First-principles data

Ti5Rh4Al in P4/mmm | PET-OMat-S (machine-learned potential) | frequency of the lowest Γ-point optical mode (negative values denote imaginary frequencies) 56.06 cm-1
HfRuRhIn in F-43m | PBEsol (remark: doubtful) | density of states N(E) averaged over approximately EF ± 0.4 eV 0.198 states/eV per atom
CrFe5Cu2 in I4/mmm | PBEsol (remark: doubtful) | magnetic moment 0.80 μB/atom
NaGaCl3Br in Cm, -2.4% uniaxial strain along [010] | GW (G0W0@HSE06) | calculated Eg^dir 7.223 eV
HfCuF6 in R-3 | MVS | magnetic moment 0.12 μB/atom
α-O in C2/m, at 4.5 GPa | r²SCAN+D3(BJ) | average volume per atom 12.7 Å³/atom
ScGa3Al2N6 in C222 | HSE06 | calculated Eg^dir 4.261 eV
MgSn3O4 in P4mm, at 2 GPa | revTPSS | calculated E_gap 0.58 eV
Cs2MoBr5I in I4mm | r2SCAN | magnetic moment 0.22 μB/atom
MnGeO2 in Cmc2_1, +1% biaxial strain in the (010) plane | HSE06 | calculated Eg^dir 2.769 eV | largest local magnetic moment (spin contribution) 4.479 μ_B
Zr6GaP2 in P-62m, -1.5% biaxial strain in the (0001) plane | r2SCAN | lattice constant a 7.152 Å | c-axis length 3.869 Å | density 6.579 g/cm³ | ⟨dNN⟩ 2.750 Å | shortest bond length from Ga to its first coordination sphere 2.667 Å | distance from Ga to its farthest first-shell neighbor 2.962 Å
Cu2HgSnSe4 in I-4 | HSE06 | calculated E_gap 0.43 eV; vs experiment: Cu2HgSnSe4 (stannite, I-42m): band gap = 0.17 eV (300 K, direct)
CdClI in P2_1/m, +1.2% uniaxial strain along [001] | r²SCAN+D3(BJ) | average volume per atom 31.7 Å³/atom
Pd9Ni2Au in P4/mmm, at 6 GPa | PET-OMat-S (machine-learned potential) | average volume per atom 14.3 Å³/atom
Zr2PtS6 in P-3m1 | rev-vdW-DF2 | average volume per atom 21.0 Å³/atom
Sc4RuCo in P4/mmm, +1.5% biaxial strain in the (001) plane, other dimensions held | PBEsol | magnetic moment 0.10 μB/atom
SrNbNO2 in P4/mmm | r2SCAN | enthalpy of formation -2.53 eV/atom
ordered Hf0.5Zr0.5Pt6In in I4/mmm | HSE06 | density of states N(E) averaged over approximately EF ± 0.4 eV 0.390 states/eV per atom
ordered RbMo0.5W0.5Cl6 in R-3m, +4.5% biaxial strain in the (0001) plane | PBEsol | spin polarization ratio near the Fermi energy 67.82 % | largest local magnetic moment (spin contribution) 1.057 μ_B | strain energy 4.361 meV atom⁻¹ | average in-plane stress (σxx + σyy)/2 (tensile > 0) 0.522 GPa
delafossite CuGaO2 in R-3m, +1.5% uniaxial strain along [11-20] | PBEsol (remark: doubtful: two programs disagree under PBEsol) | hole effective mass (harmonic mean over directions) 1.053 m₀
CoCuP in F-43m, on the lattice of CoCuAs | r²SCAN+rVV10 | magnetic moment 0.51 μB/atom
ordered In0.5Ga0.5BAs2 in Cm | r2SCAN | hole effective mass (harmonic mean over directions) 0.157 m₀ | median optical transition energy 4.237 eV
B6As5Sb in Cm, +2% biaxial strain in the (001) plane, other dimensions held | HSE12s | calculated E_gap 1.37 eV
γ-brass Au9In4, +3% biaxial strain in the (001) plane, other dimensions held | PET-OMat-S (machine-learned potential) | strain energy 17.04 meV atom⁻¹ | average in-plane stress (σxx + σyy)/2 (tensile > 0) 4.067 GPa